Calculated properties

According to PBEsol, a thin (100)-oriented layer of TiPd (roughly 11 Å in thickness, outermost Pd sites occupied by Ni) has a density of states within about 0.2 eV of the Fermi level of 1.302 states/eV per atom. According to PBEsol, the (110) Pd$_8$Ag surface (I4/mmm) (11.7 Å thin film) has a density of states within about 0.2 eV of the Fermi level of 1.786 states/eV per atom. According to r²SCAN+rVV10, Co$_3$PdNi$_2$ (P3m1) has a density of states within about 0.2 eV of the Fermi level of 0.916 states/eV per atom, a spin polarisation near the Fermi level of -67.23 % and a largest spin moment on one atom of 2.058 μB. According to PBEsol, a free-standing 2D crystal of ReOF$_2$ (C2/m) (number of layers: 2) has a density of states within about 0.2 eV of the Fermi level of 0.198 states/eV per atom. According to r²SCAN+SOC, the (100) CaPt$_2$GeSi surface (P4/nmm) (8.5 Å thin film) has a density of states within about 0.2 eV of the Fermi level of 0.547 states/eV per atom. According to vdW-DF-cx, the (010) Ca$_2$GaSi surface (Amm2) (4.4 Å thin film) has a density of states within about 0.2 eV of the Fermi level of 0.516 states/eV per atom. At the vdW-DF3-opt2 level, the (11-20) TiIrPt surface (P6$_3$/mmc) (8.7 Å thin film) shows a density of states within about 0.2 eV of the Fermi level of 0.691 states/eV per atom. According to PBEsol, the (100) LaAg$_5$Zn$_7$ surface (C2) (4.6 Å thin film) has a density of states within about 0.2 eV of the Fermi level of 0.556 states/eV per atom. According to LDA, a sheet of MnS5F (P1) (1 layer) has a density of states within about 0.2 eV of the Fermi level of 0.299 states/eV per atom, a spin polarisation near the Fermi level of 21.66 % and a largest spin moment on one atom of 4.002 μB. At the r²SCAN+D3(BJ)-ATM level, the (100) Sc$_2$Se surface (Pnma) (14.4 Å thin film) shows a density of states within about 0.2 eV of the Fermi level of 0.973 states/eV per atom. According to rev-vdW-DF2, the (010) VCr$_5$ surface (Cmmm) (12.0 Å thin film) has a density of states within about 0.2 eV of the Fermi level of 0.832 states/eV per atom. According to HISS, Ir$_4$CuGa$_3$ (I4/mmm) has a density of states within about 0.2 eV of the Fermi level of 0.190 states/eV per atom.